Computed values

r²SCAN+rVV10 gives C₆H₁₆Cl₂N₁₂O (space group Cmc2₁) a ΔE(VB1–VB2) of 0.00 eV.
r²SCAN+rVV10 predicts that Ba2CaCl6 (space group Immm) has a ΔE(VB1–VB2) of 0.03 eV.
r²SCAN+rVV10 predicts that C₁₂H₄Cl₈CrN₂ (space group C2/c) has a ΔE(VB1–VB2) of 0.00 eV.
r²SCAN+rVV10 predicts that BaAg₂GeSe₃S (space group P1) has a ΔE(VB1–VB2) of 1.59 eV.
DFT-r2SCAN predicts that K2UO2S2 (space group C2/m) has a ΔE(VB1–VB2) of 0.14 eV.
r²SCAN+rVV10 predicts that C₁₄H₇N₃O₆ (space group P2/c) has a ΔE(VB1–VB2) of 0.00 eV.
DFT-r2SCAN predicts that CsRb2VO4 (space group Pmn21) has a ΔE(VB1–VB2) of 0.00 eV.
DFT-r2SCAN predicts that BeSnN₂ (space group I4̄2d) has a ΔE(VB1–VB2) of 0.00 eV.
DFT-r2SCAN predicts that Lu6SeO12 (space group R-3) has a ΔE(VB1–VB2) of 0.00 eV.
DFT-r2SCAN predicts that Pa₂MoO₆ (space group I4/mmm) has a ΔE(VB1–VB2) of 0.21 eV.
r²SCAN+rVV10 predicts that CsRb₂CaBr₅ (space group Immm) has a ΔE(VB1–VB2) of 0.00 eV.
r²SCAN+rVV10 predicts that In₂SnI₂Cl₂ (space group Immm) has a ΔE(VB1–VB2) of 1.02 eV.
DFT-r2SCAN predicts that NaHoCr₂O₈ (space group I4̄m2) has a ΔE(VB1–VB2) of 0.08 eV.
r²SCAN+rVV10 gives C₁₂H₁₄Cl₂ (space group P2₁/c) a ΔE(VB1–VB2) of 0.00 eV.
DFT-r2SCAN predicts that CaLa₂PtO₆ (space group P2₁/c) has a ΔE(VB1–VB2) of 0.00 eV.
DFT-r2SCAN predicts that PaNbO₅ (space group P222₁) has a ΔE(VB1–VB2) of 0.17 eV.
r²SCAN+rVV10 gives RaPbF₄ (space group P4/nmm) a ΔE(VB1–VB2) of 0.00 eV.
r²SCAN+rVV10 predicts that C₂₈H₃₂O₄S₂ (space group P1̄) has a ΔE(VB1–VB2) of 0.90 eV.
DFT-r2SCAN gives zavaritskite (BiOF) (space group P4/nmm) a ΔE(VB1–VB2) of 0.79 eV.
r²SCAN+rVV10 gives Ca3BiI3 (space group Pm-3m) a ΔE(VB1–VB2) of 0.00 eV.
r²SCAN+rVV10 predicts that Ac2GeBr2 (space group R-3m) has a ΔE(VB1–VB2) of 0.00 eV.
DFT-r2SCAN predicts that LiCd2GaO4 (space group I-4) has a ΔE(VB1–VB2) of 0.04 eV.
r²SCAN+rVV10 predicts that K₄SrBr₆ (space group R3̄c) has a ΔE(VB1–VB2) of 0.00 eV.
DFT-r2SCAN predicts that LiTiO(AsO₄) (space group Pnma) has a ΔE(VB1–VB2) of 0.00 eV.